First-principles data

Within rev-vdW-DF2, PdMoTe4 in P-3m1 is found to have a cell length a of 3.851 Å, a c-axis length of 11.89 Å, a volumetric mass density of 7.747 g cm⁻³ and a mean NN distance of 2.735 Å.
As measured, Zr0.5Ti0.5O2 (orthorhombic, Pbcn) has a density of 5.06 g/cm³. Within GGA-PBEsol, ordered Zr₀.₅Ti₀.₅O₂ in P2/c is found to have a cell length a of 5.477 Å, a lattice constant b of 5.494 Å, a c-axis length of 5.760 Å, a volumetric mass density of 4.400 g cm⁻³, a mean NN distance of 1.947 Å and a β (conventional cell) of 117.8 °.
Within PBE0@PBE, ordered W₀.₅Mo₀.₅S₁.₅Te₀.₅ in P3m1 (biaxially strained by +1.5% in the (0001) plane) is found to have a theoretical energy gap of 1.42 eV.
Within GGA-PBEsol, Si₆CGe₅ in P3m1 (6 GPa) is found to have an electronic DOS in a window of about ±0.4 eV centered on the Fermi energy of 0.090 states/eV per atom.
Within DFT-LDA, PbZnO₂ in P4mm (uniaxial [110] strain of +2.4%, laterally clamped) (remark: doubtful) is found to have a m_h* (harmonic average over directions) of 0.837 m₀.
Within revTPSS, tetragonal HfO₂ is found to have an energy relative to the P21/c phase of 44.58 meV/atom.
TlInAsBr in Fmmm (biaxially strained by +1% in the (100) plane) was studied in GGA-PBEsol, where its maximum distance from As to its first-shell neighbors equals 2.647 Å and its ε_zz (z normal to the (100) plane) equals -0.616 %.
Within r2SCAN meta-GGA, 51R-SiC in R3m (+1.5% uniaxial strain along [0001]) is found to have an E_strain of 4.025 meV/atom and an applied uniaxial stress (σ > 0 for tension) of 8.250 GPa.
HfTaN₂ in P6̄m2 (2 GPa) was studied in GGA-PBEsol, where its volume per atom equals 10.8 Å3/atom.
Within HSE06@PBE, PbGeO₂ in Cmc2₁ is found to have a theoretical direct band gap of 2.632 eV.
Pd₂PtCo₃O₆ in C2/m was studied in GGA-PBE, where its electronic DOS in a window of about ±0.4 eV centered on the Fermi energy equals 0.316 states/eV per atom.
Within LAK, Si₆GeC₅ in P31m (uniaxial [112̄0] strain of +3%, laterally clamped) is found to have an electron effective mass m* of 0.33 m₀.
BiRuO3 in R3c was studied in MACE-MPA-0 (machine-learned potential), where its volume per atom equals 12.8 Å3/atom.
Within r2SCAN meta-GGA, NaH₂P₃O₉ in P1̄ is found to have an electron effective mass m* of 0.57 m₀.
Within rev-vdW-DF2, PbGeBr₂I₂ in R3̄m is found to have an electron effective mass m* of 0.44 m₀.
HfZrWC in P-6m2 (-3% uniaxial strain along [0001], other dimensions held) was studied in r2SCAN meta-GGA, where its mean NN distance equals 2.398 Å, its shortest Zr nearest-neighbour distance equals 3.031 Å and its maximum distance from Zr to its first-shell neighbors equals 3.164 Å.
ordered Cs₂Hf₀.₅Ti₀.₅Cl₆ in R3̄m (4 GPa) was studied in GGA-PBEsol, where its volume strain ε_V equals -16.64 %.
Within SevenNet-0 (machine-learned potential), CaZnO2 in P-4m2 (remark: without LO-TO splitting) is found to have a highest Γ-point phonon frequency of 454 cm⁻¹.
ordered In₀.₅Al₀.₅N in Pmn2₁ was studied in PET-OMAD-S+D3(BJ) (machine-learned potential), where its volume per atom equals 12.5 Å3/atom.
Within GGA-PBE, ordered CdSe₀.₇₅Te₀.₂₅ in P3m1 (+2.4% equibiaxial strain in (0001), other strain components zero) is found to have a mean NN distance of 2.739 Å, a shortest Se nearest-neighbour distance of 2.714 Å and a maximum distance from Se to its first-shell neighbors of 2.761 Å.
Within PET-MAD-S 1.6+D3(BJ) (machine-learned potential), ordered Hf₀.₅Zr₀.₅Ge₀.₅Si₀.₅O₄ in I4̄ (uniaxial [100] strain of +2.25%, laterally clamped) is found to have an E_strain of 6.671 meV/atom and an applied uniaxial stress (σ > 0 for tension) of 9.360 GPa.
Experiment gives unstrained BaTiO3 (tetragonal, P4mm) a band gap of 3.26 eV (298 K). BaTiO₃ in Pm (+1.5% equibiaxial strain in (001), other strain components zero) was studied in GGA-PBE, where its theoretical energy gap equals 2.21 eV.
Ba₃ZrTi₂O₉ in Pmm2 (8 GPa) was studied in r2SCAN meta-GGA (remark: doubtful), where its m_h* (harmonic average over directions) equals 1.284 m₀.
AsTaTe₄ in Cmmm (0.5 GPa) was studied in GGA-PBE, where its cell length a equals 9.620 Å, its lattice constant b equals 9.742 Å, its c-axis length equals 3.960 Å, its volumetric mass density equals 6.858 g cm⁻³, its mean NN distance equals 2.783 Å and its shortest As nearest-neighbour distance equals 2.842 Å.
Sn₂MnO₄ in Fmmm was studied in GGA-PBEsol, where its volume per atom equals 12.4 Å3/atom.
A free-standing 2D crystal of SnSe (in-plane ε_xx = ε_yy = -1%) was studied in GGA-PBE, where its mean NN distance equals 2.727 Å, its separation of the outermost nuclei along the surface normal equals 2.772 Å and its shortest Se nearest-neighbour distance equals 2.727 Å.
Within r2SCAN meta-GGA, Y₃BiO₄Se₂ in Amm2 (biaxially strained by +1% in the (010) plane) is found to have an electron effective mass m* of 0.96 m₀.
Within GGA-PBE, BaSrIn₂O₅ in Cc (remark: doubtful) is found to have a m_h* (harmonic average over directions) of 0.773 m₀.
Within WC, AuIn₄ in Ccce (biaxially strained by +2% in the (010) plane) is found to have an electronic DOS in a window of about ±0.2 eV centered on the Fermi energy of 0.395 states/eV per atom.
Measurements on Pb0.5Sr0.5TiO3 (alloy) find a refractive index of 2.27 (film, at 532 nm). PbSrTi2O6 in P4mm (on the lattice of BaSrTi2O6) was studied in GGA-PBE, where its lowest optical-branch frequency at the BZ center (negative for an imaginary mode) equals -107.7 cm⁻¹, its direction-averaged optical dielectric constant equals 6.490, its direction-averaged n(0) equals 2.548 and its birefringence (n_e − n_o) equals -0.179.
Within HSE06 hybrid DFT, ordered Ge₁.₅Si₁.₅N₄ in R3 is found to have a theoretical energy gap of 4.68 eV.
Within GGA-PBE, MgSnN₂ in P3m1 is found to have a volumetric mass density of 4.916 g cm⁻³, a mean NN distance of 2.065 Å, a cell length a of 3.453 Å, a c-axis length of 5.596 Å and a mean first-shell distance ⟨R⟩ for the Sn site of 2.012 Å.